Simulation summary

| Formula | Space group | Case | Method | Remark | Result |
|---|---|---|---|---|---|
| AgGeSeS2 | C2/m | sheet, 1 layer | r2SCAN+D3(BJ) | - | avg. NN distance r_NN 2.307 angstrom; z_max − z_min of the atomic positions 8.269 angstrom; a-axis length 3.514 angstrom; b lattice parameter 13.18 angstrom |
| MgCu2SnTe4 | #111 | neutral point defect V_{Cu}, 32-atom simulation cell | BEEF-vdW | - | average DOS within approximately ±0.4 eV of the Fermi level 0.417 states/eV per atom |
| VPd2 | - | (100) slab, about 12 Å thick, with platinum in place of the outermost palladium | r2SCAN | - | work function 4.8 eV |
| ScAgTe2 | #10 | neutral point defect Ag_{Te} (site 2 of 2), 32-atom simulation cell | PBEsol | - | mean outward relaxation of the nearest neighbours around the defect -0.086 angstrom; maximum atomic displacement in the host lattice 0.820 angstrom |
| RbCdIrCl6 | #149 | (11-20) surface, t_film = 9.8 Å | r2SCAN | - | electron affinity (EA) 5.2 eV |
| Ca3Ag2Al9 | #12 | neutral point defect N_{i}, 28-atom simulation cell | r2SCAN | - | average DOS within approximately ±0.4 eV of the Fermi level 0.244 states/eV per atom |
| Ba2As | - | (100) film, about 10 Å thick, with La for the outermost Ba | HSE06 | doubtful: this k-mesh is coarse for a metal | work function 2.1 eV |
| NbMnCoGa | #216 | - | PBEsol | without LO-TO splitting | top zone-centre optical mode 268 cm-1 |
| alpha-elemental tin | - | - | optB88-vdW | - | average DOS within approximately ±0.4 eV of the Fermi level 0.116 states/eV per atom |
| MgZn2WO6 | R3 | Al substituting for Zn (3-fold site), 1 in 8 | r2SCAN+D3(BJ) | - | computed largest energy gap near the Fermi level 2.894 eV; computed energy gap between occupied and unoccupied states 0.000 eV |
| Sr4CdInAg8Ga6 | #121 | - | r2SCAN | - | cell volume per atom 23 Å³ per atom |
| CaLaAgTe3 | P21/m | - | HSE06 | - | computed VBM–CBM gap 1.4 eV |
| α-BaZrP2O8 | C2/m | F substituting for O (site 3 of 3), 1 in 24 | HSE06 | - | a-axis length 8.719 angstrom; b lattice parameter 5.303 angstrom; c 8.040 angstrom; mean dopant–nearest-neighbour distance 1.619 angstrom; lattice volume change on a per-atom basis 1.975 % |
| Fe5Pt2PdNi2 | #123 | - | PBEsol | - | bulk modulus B_0 219 GPa |
| Y6C2N | #12 | neutral point defect V_{Y} (next to 3 C), pure-element reservoirs, 36-atom supercell | HSE06 | doubtful: it includes the strain energy of another functional's geometry | E_form 3.8 eV |
| Rb2CoSe2 | #72 | - | r2SCAN+rVV10 | not the ground state | largest atomic spin magnetic moment 2.457 μB |
| NaCdPS4 | #82 | - | MACE-MPA-0 (machine-learned potential) | - | E_f -0.6 eV atom⁻¹ |
| Ti4Pt5Zn | #123 | (101) surface, t_film = 11.1 Å | vdW-DF2 | - | work function 4.6 eV |
| Hf2BN | Cmcm | neutral Hf vacancy (5-fold site), 32-atom cell, from the pure elements | HSE06 | doubtful: it includes the strain energy of another functional's geometry | E_form 2.3 eV |
| Zr6VSb2 | #157 | neutral point defect H_{i}, pure-element reservoirs, 27-atom supercell | LDA | doubtful: it includes the strain energy of another functional's geometry | E_form -1.1 eV |
| ordered MgIn0.8Ga0.2 | #123 | - | r2SCAN | - | a-axis length 3.176 angstrom; c 21.66 angstrom |
| Ta4AuSiC2 | #187 | (11-20) surface, t_film = 6.3 Å | r2SCAN+D3(BJ) | - | average DOS within approximately ±0.2 eV of the Fermi level 0.455 states/eV per atom |
| InAl4P4As | #44 | - | PBEsol | without LO-TO splitting | top zone-centre optical mode 451 cm-1 |
| W3S2Te2Se2 | #44 | - | rev-vdW-DF2 | - | cell volume per atom 22 Å³ per atom |